Simulation summary

## 1T-CrTe₂ [P-3m1], atomically thin sheet, 1L
vdW-DF results
work function: 5.3 eV

## paralaurionite (HPbOCl), atomically thin sheet, 1L
PBE0@PBE results
calculated smallest direct gap: 5.110 eV